Simulation summary

[HSE12s] LaFe2Si, (11-20) film, about 8 Å thick (on the ordered crystal's own axes): density of states within about 0.2 eV of the Fermi level = 0.416 states/eV per atom, spin polarisation near the Fermi level = -28.90 %, largest spin moment on one atom = 3.006 μB
[hybrid DFT (HSE06)] Fe2Co3Ni4 in C2/m, (001) surface, 10.5 Å film: density of states within about 0.2 eV of the Fermi level = 0.322 states/eV per atom, spin polarisation near the Fermi level = -15.72 %, largest spin moment on one atom = 3.394 μB